DFT results

formula  symmetry  case  functional  remark  result
Y₂Pt₃PdGe₄  P4̄m2  neutral V_Pt defect (4-fold site), 30 atoms per supercell  OFR2  -  electronic DOS in a window of about ±0.4 eV centered on the Fermi energy 0.487 states/eV per atom
Sr2Pd3AsP2  Immm  neutral Pd vacancy (site 2 of 4), 32-atom cell  PBEsol  -  electronic DOS in a window of about ±0.4 eV centered on the Fermi energy 0.350 states/eV per atom
Sr₃ZrFe₂O₉  P3̄m1  Rh_Fe defect, substituted fraction x = 1/6  r2SCAN  -  electronic DOS in a window of about ±0.4 eV centered on the Fermi energy 0.115 states/eV per atom; spin polarisation in the vicinity of the Fermi level -3.03 %; net spin magnetization integrated over the cell 19 μB; maximum local spin moment 3.651 μB
La₆Sb₂AsTe₃  P1̄  -  r2SCAN  -  electronic DOS in a window of about ±0.4 eV centered on the Fermi energy 0.438 states/eV per atom
WRu3CoSi5  P4mm  Fe substituting for Ru (next to 1 Co, 4 Ru, 8 Si and 1 W), 1 in 12  HSE06  -  electronic DOS in a window of about ±0.4 eV centered on the Fermi energy 0.345 states/eV per atom
Zr₈N₇  C2/m  -  r²SCAN+SOC  -  electronic DOS in a window of about ±0.4 eV centered on the Fermi energy 0.316 states/eV per atom
ScTiN  Pnma  neutral Sc_Ti defect, 24 atoms per supercell  r2SCAN  -  electronic DOS in a window of about ±0.4 eV centered on the Fermi energy 0.721 states/eV per atom
Pd₂In₃  P3̄m1  -  WC  doubtful  electronic DOS in a window of about ±0.4 eV centered on the Fermi energy 0.328 states/eV per atom
W₂RuCuAl₄  Pmm2  neutral Cu_W defect (12-fold site), 32 atoms per supercell  AM05  -  electronic DOS in a window of about ±0.4 eV centered on the Fermi energy 0.511 states/eV per atom
Ba₂PtZn₃Ga₄  P4̄m2  Al_Pt defect, substituted fraction x = 1/4  HSE06  -  electronic DOS in a window of about ±0.4 eV centered on the Fermi energy 0.396 states/eV per atom
Ba₂Au  I4/mcm  neutral V_Ba defect, 24 atoms per supercell  r2SCAN  -  electronic DOS in a window of about ±0.4 eV centered on the Fermi energy 0.892 states/eV per atom
SrRuNiO6  P312  Mn substituting for Ru, 12.5% Mn  PBEsol  -  electronic DOS in a window of about ±0.4 eV centered on the Fermi energy 0.483 states/eV per atom; spin polarisation in the vicinity of the Fermi level 35.97 %; net spin magnetization integrated over the cell 14.85 μB; maximum local spin moment 1.649 μB